Calculated properties

Calculations on the aqueous oxidation of the Ge-Ge bond of GeH2(GeH3)-GeH3 (a cluster model of germanium) by HO2⁻ (2 further explicit waters, etchant at 1 mol/L, one-step oxidation) with PBE0-D3(BJ)/SMD//B3LYP-D4 (remark: this method missed its lab check; the change with temperature is unreliable; ωB97M-V's barriers for Ge and SiGe are far above those from measured etch rates) yield a lg(k/s⁻¹) per bond from Eyring theory at 80 °C and c(etchant) = 1 mol/L of -4.7.

With r²SCAN, we obtain for Ag at the coincidence interface of Ru(0001) with Ti-terminated TiN(111) (one solute atom per 1.01 nm², matched at 16:13 surface cells, rotated by 13.9°, TiN strained by 0.3% and 0.3%) (remark: not checked against measurements; an idealized interface, with no sites tried inside the TiN; the conductor would break within itself first) a surface segregation energy, substitutional solute in bulk Ru to the TiN fracture surface, negative if bound of -2.18 eV.

With rev-vdW-DF2//r2SCAN+rVV10, we obtain for the reaction O-Mg(EtCp)* + O3 → O-Mg(EtCpO3)* (oxidant's insertion; following O-H* + Mg(EtCp)2 → O-Mg(EtCp)* + EtCpH; the grafted Mg is bonded to one O and one OH of the surface) on hydroxylated α-cristobalite SiO₂(101) with 4.9 single silanols per nm² (1.63 nm² slab cell) (remark: not checked against measurements; one determinant describes ozone poorly) an activation barrier relative to the adsorbed state of 0.41 eV, an apparent activation energy (TS relative to the separated reactants) of -0.16 eV and a reverse barrier height E_b,rev of 0.92 eV.

With rev-vdW-DF2, we obtain for SiH₂Cl₂ on Ru/Si-terminated CsCl-type RuSi(110) precovered with 14.4 Si atoms per square nanometre (simulation cell of 0.97 nm² in the surface plane) (remark: this method missed its lab check on clean surfaces; an adsorbed state may be short-lived; it may split as it lands; it binds differently on the clean surface) an adsorption energy relative to that on the clean surface (positive = destabilized) of 1.31 eV.

Calculations on the reaction Cr* + F* + Al(CH3)3(g) → Cr(CH3)* + AlF(CH3)2(g) at a top Cr atom (originally bonded to 5 F) on fivefold-coordinated site on CrF₃(011̄2) (lateral cell area of 1.27 nm²) with r2SCAN+rVV10 (remark: not checked against measurements) yield a ligand-uptake reaction energy of -0.11 eV.

Calculations on the reaction Sn(CF3COO)4* + 4 H* (on O) → Sn vacancy holding 4 H + Sn(CF3COO)4(g) at a top Sn atom (originally bonded to 5 O) on bare (110) surface of rutile SnO₂ (lateral cell area of 1.29 nm²) with rev-vdW-DF2//r2SCAN+rVV10 (remark: not checked against measurements; a state may be metastable; crowded by its periodic images; sensitive to the slab's thickness) yield an energy change on desorption of the etch product of 3.22 eV.

Calculations on the (0001) face of β-Si₃N₄ (6.0 NH₂ + 6.0 NH per nm²) after adsorption of 0.7 HF per nm² (lateral cell area of 1.50 nm²) with r2SCAN+rVV10 yield a mean net atomic charge (Bader) of added H with 1 N neighbors of 0.38 e and a mean H-N bond length for added H bonded to 1 N of 1.015 Å.

Calculations on CH3C(CH2)NH adsorbed on Hf/N-terminated HfN(100) with rev-vdW-DF2 yield a minimum bond length from adsorbed-species carbon to surface hafnium of 2.50 Å, a minimum bond length from adsorbed-species nitrogen to surface hafnium of 2.25 Å, a maximum C-C bond length within the adsorbate of 1.51 Å and an adsorbate C–N bond length of 1.34 Å.